Simulation summary

| Crystal | Space group | Theory | Shear elastic modulus [GPa] | Young's modulus E [GPa] |
|---|---|---|---|---|
| TaMoO4 | Cmmm, No. 65 | r²SCAN+U | 87 | 231 |
| NaLiMgZn2Sn2S8 | P-4, No. 81 | r2SCAN | 16 | 43 |
| Mg2NCl | R-3m | r2SCAN | 55 | 136 |
| ScCo7Ga16 | I4/mmm, No. 139 | r2SCAN | 53 | 135 |
| Li7Fe11O20 | C2/m, No. 12 | r²SCAN+U | 76 | 192 |
| V6CN | P-1, No. 2 | r2SCAN | 97 | 256 |
| RaNbO3 | P6_3/mmc, No. 194 | r²SCAN+rVV10 | 80 | 206 |
| WIr2 | Cmcm, No. 63 | r2SCAN | 206 | 522 |
| ZrCl3 | C2/m, No. 12 | r²SCAN+rVV10 | 11 | 28 |
| Ta3Re | Fm-3m, No. 225 | PBEsol | 84 | 228 |
| Cd2Sb3I | C2/c, No. 15 | r²SCAN+rVV10 | 16 | 41 |
| trigonal SrGe2 | - | r2SCAN | 33 | 81 |
| BeScAlO4 | Pnma, No. 62 | PBEsol | 108 | 276 |
| Nb36O37 | Cmmm, No. 65 | r2SCAN | 139 | 354 |
| SrRuO3(O2) | P-1, No. 2 | r²SCAN+U | 20 | 55 |
| TiNbCuZnGa4 | P4/mmm | r2SCAN | 80 | 200 |
| Os3Ge4As3 | Im-3m, No. 229 | r2SCAN | 119 | 291 |
| In4Ga2SbAs5 | Pmm2, No. 25 | r2SCAN | 32 | 81 |
| YCu2ScS4 | P2_1/m, No. 11 | r2SCAN | 36 | 95 |
| CdIn2SnAs4 | I-42m, No. 121 | r²SCAN+rVV10 | 27 | 70 |
| La2Pd3Ge5 | Ibam | r2SCAN | 48 | 125 |
| CsDySe2 | R-3m | r²SCAN+rVV10 | 25 | 63 |
| Sr8Ca8Y7Ru8O45(BO3) | P1, No. 1 | r2SCAN | 67 | 173 |
| In5SbAs2P2 | C2 | r²SCAN+rVV10 | 29 | 75 |
| CrCo7As24 | R-3, No. 148 | r2SCAN | 89 | 214 |
| SnGe | F-43m | r²SCAN+rVV10 | 36 | 90 |
| Ti2Pd10AgAu5In2 | C2/m, No. 12 | r2SCAN | 48 | 132 |
| ordered W0.5Mo0.5O3 | P3, No. 143 | r2SCAN | 43 | 100 |
| Sc2GeS | P4/nmm | r2SCAN | 46 | 116 |
| Ba2Sr2Zr3O8Se2 | I4/mmm, No. 139 | r2SCAN | 69 | 168 |
| Rb2Ag2PdTe3 | P2_1/m, No. 11 | r²SCAN+rVV10 | 9 | 26 |
| NiAlGe | F-43m, No. 216 | r2SCAN | 59 | 155 |